crystal	symmetry	functional	result
B6CaMo2	P6/mmm	PBE	mean atomic volume 9 Å³ per atom
FeMoO3	Pnma	r²SCAN+U	D_calc 6.08 g/cm^3; energy relative to competing phases 69 meV/atom
F6IrTl	R-3m	r2SCAN	D_calc 6.55 g/cm^3; energy relative to competing phases -46 meV/atom; atomisation energy per atom 3.64 eV per atom
ordered Se4I0.5Br0.5	P1	rev-vdW-DF2	D_calc 5.08 g/cm^3; energy relative to competing phases 15 meV/atom
Cl4KMn	R-3	PBE	computed minimum vertical gap between the valence and conduction bands 1.49 eV
GaIn2MnO6	P-6m2	r2SCAN	computed minimum vertical gap between the valence and conduction bands 0.61 eV
CrFeMn2P4	Cc	r2SCAN	D_calc 5.80 g/cm^3; atomisation energy per atom 4.02 eV per atom; density of states at the Fermi energy 0.266 per eV per atom
CrFO4S	P4/n	HSE06	HSE06 band gap reduction on ferromagnetic spin alignment 0.76 eV; HSE06 band gap in the ferromagnetic state 3.63 eV